Calculations on TaW3S4Se4 (space group P3m1, no. 156) with PBE yield a density of states within about 0.4 eV of the Fermi level of 0.183 states/eV per atom.

With PBE, we obtain for Pt8GeSi3 (space group P2/m, no. 10) (under biaxial strain of +0.5% in the (001) plane) a density of states within about 0.4 eV of the Fermi level of 0.280 states/eV per atom, an energy relative to the unstrained cell of 0.762 meV/atom and a mean in-plane stress, positive in tension of 1.511 GPa.

Calculations on Zr2Ni8AgGa (space group R3m, no. 160) (under biaxial strain of -1% in the (0001) plane) with PBE yield a density of states within about 0.4 eV of the Fermi level of 0.761 states/eV per atom, an energy relative to the unstrained cell of 2.666 meV/atom and a mean in-plane stress, positive in tension of -3.158 GPa.

Calculations on TiMo2N3 (space group P-3m1, no. 164) (sheared by +6.75% between the [0001] and [11-20] axes) with PBE yield a density of states within about 0.4 eV of the Fermi level of 0.415 states/eV per atom, an energy relative to the unstrained cell of 35.68 meV/atom and a shear stress of 16.77 GPa.

Calculations on lautite (CuAsS) with PBE yield a density of states within about 0.4 eV of the Fermi level of 0.102 states/eV per atom.

Calculations on Cd3MnAs2I2 (space group P3m1, no. 156) (FM ordering) with PBEsol (remark: doubtful) yield a density of states within about 0.4 eV of the Fermi level of 0.184 states/eV per atom and a spin polarisation near the Fermi level of -47.23 %.

Calculations on Li3Co2ZnO6 (space group C2/m, no. 12) with PBEsol (remark: doubtful) yield a density of states within about 0.4 eV of the Fermi level of 0.378 states/eV per atom and a spin polarisation near the Fermi level of -55.83 %.

With PBE, we obtain for CoGa3 (space group P42/mnm, no. 136) (uniaxial strain ε = -1% along [100]) a density of states within about 0.4 eV of the Fermi level of 0.389 states/eV per atom, an energy relative to the unstrained cell of 0.841 meV/atom and a uniaxial stress, positive in tension of -1.660 GPa.

Calculations on Sn3C2Ge (space group P63mc, no. 186) (under biaxial strain of -1.5% in the (0001) plane) with r²SCAN yield a density of states within about 0.4 eV of the Fermi level of 0.197 states/eV per atom, an energy relative to the unstrained cell of 5.761 meV/atom and a mean in-plane stress, positive in tension of -3.076 GPa.

With PBE+D3(BJ), we obtain for NbSeTe (space group P3m1, no. 156) (remark: doubtful) a density of states within about 0.4 eV of the Fermi level of 0.801 states/eV per atom.

With PBEsol, we obtain for Mn (space group P4132) a density of states within about 0.4 eV of the Fermi level of 1.454 states/eV per atom.

With GFN1-xTB (tight binding), we obtain for NbWMo2S8 (space group Pmm2, no. 25) (uniaxial strain ε = -3% along [010]) a density of states within about 0.4 eV of the Fermi level of 0.323 states/eV per atom, an energy relative to the unstrained cell of 4.991 meV/atom and a uniaxial stress, positive in tension of -3.281 GPa.

Calculations on MnMoP2 (space group P-6m2, no. 187) (at 3 GPa) with r²SCAN yield a density of states within about 0.4 eV of the Fermi level of 0.428 states/eV per atom and a largest spin moment on one atom of 2.497 μB.

Calculations on TaNbCo4 (space group R-3m, no. 166) ((0001) in-plane biaxial strain of +4.5%, no out-of-plane cell relaxation) with AM05 yield a density of states within about 0.4 eV of the Fermi level of 1.612 states/eV per atom, a spin polarisation near the Fermi level of -12.40 % and a largest spin moment on one atom of 0.647 μB.

With AM05, we obtain for NbMoCSi (space group Pmn21) a density of states within about 0.4 eV of the Fermi level of 0.568 states/eV per atom and an energy relative to the P3m1 order with 14% unlike pairs of -3.036 meV/atom.

Calculations on CdTe5 (space group Pmna, no. 53) with optB88-vdW yield a density of states within about 0.4 eV of the Fermi level of 0.509 states/eV per atom.

With PBEsol, we obtain for Sn7Si5 (space group P3m1, no. 156) (uniaxial strain ε = -1.2% along [11-20]) (remark: doubtful: the k-mesh, or the interpolation on it, may be too coarse) a density of states within about 0.4 eV of the Fermi level of 0.203 states/eV per atom.

With rev-vdW-DF2, we obtain for hcp Si (space group P63/mmc) a density of states within about 0.4 eV of the Fermi level of 0.415 states/eV per atom and an energy relative to the Pm-3m structure of 191.0 meV/atom.

With PBEsol, we obtain for MnFeCo6Si8 (space group R3, no. 146) a density of states within about 0.4 eV of the Fermi level of 0.631 states/eV per atom, a spin polarisation near the Fermi level of -20.61 % and a largest spin moment on one atom of 0.458 μB.

With LDA, we obtain for Mg3FeTe4 (space group P-4m2) (+1.2% biaxial strain in the (110) plane) (remark: doubtful) a density of states within about 0.4 eV of the Fermi level of 0.414 states/eV per atom.

With vdW-DF-C09, we obtain for W2MoVS8 (space group Pmm2) (+2% uniaxial strain along [001]) a density of states within about 0.4 eV of the Fermi level of 0.236 states/eV per atom.

Calculations on RuCo2Ni2Si10 (space group I4mm) (at 12 GPa) with PBEsol yield a density of states within about 0.4 eV of the Fermi level of 0.256 states/eV per atom.

Calculations on Ti2GeSi3 (space group C222, no. 21) with PBEsol yield a density of states within about 0.4 eV of the Fermi level of 0.364 states/eV per atom.

Calculations on Mg3MnZn2O6 (space group P3m1, no. 156) (P3m1 atomic arrangement with 12% mixed pairs) with PBE yield a density of states within about 0.4 eV of the Fermi level of 0.041 states/eV per atom, a spin polarisation near the Fermi level of 64.28 % and a largest spin moment on one atom of 4.333 μB.

With PBEsol, we obtain for RuIrCo (space group P3m1, no. 156) (under biaxial strain of -1.5% in the (0001) plane) a density of states within about 0.4 eV of the Fermi level of 1.171 states/eV per atom, a largest spin moment on one atom of 1.260 μB, an energy relative to the unstrained cell of 14.43 meV/atom and a mean in-plane stress, positive in tension of -12.38 GPa.

With PBE, we obtain for Ti4Co7Ge6 (space group Im-3m, no. 229) (uniaxial strain ε = +2% along [111]) (remark: doubtful) a density of states within about 0.4 eV of the Fermi level of 0.630 states/eV per atom.

Calculations on W3ZrS4Se4 (space group P-6m2, no. 187) (under biaxial strain of +1.2% in the (0001) plane) with PBE+D3(BJ) yield a density of states within about 0.4 eV of the Fermi level of 0.204 states/eV per atom, an energy relative to the unstrained cell of 3.322 meV/atom and a mean in-plane stress, positive in tension of 2.263 GPa.

Calculations on NbMoSe2S2 (space group P3m1, no. 156) (P3m1 atomic arrangement with 40% mixed pairs) with GFN1-xTB (tight binding) yield a density of states within about 0.4 eV of the Fermi level of 0.522 states/eV per atom.

Calculations on PdPt2Si3 (space group P4mm, no. 99) with PBE yield a density of states within about 0.4 eV of the Fermi level of 0.183 states/eV per atom.

With LDA, we obtain for Si8C5Ge3 (space group Pm) (at 10 GPa) a density of states within about 0.4 eV of the Fermi level of 0.174 states/eV per atom.

With PBEsol, we obtain for RePtS2Te2 (space group Imm2) (-2% biaxial strain in the (100) plane) a density of states within about 0.4 eV of the Fermi level of 0.478 states/eV per atom, an energy relative to the unstrained cell of 4.664 meV/atom and a mean in-plane stress, positive in tension of -1.638 GPa.

Calculations on Ba2YZn4O8 (space group Cmmm, no. 65) with rev-vdW-DF2 (remark: doubtful: the average over energy may be far from the value at the Fermi level itself, and can even change the other way) yield a density of states within about 0.4 eV of the Fermi level of 0.212 states/eV per atom.